Calculated properties

When VTi2Si3C6 [P3m1] (+1% uniaxial strain along [11-20]) is calculated with MACE-MPA-0 (machine-learned potential), the energy relative to the unstrained cell is 0.753 meV/atom and the uniaxial stress, positive in tension is 2.064 GPa.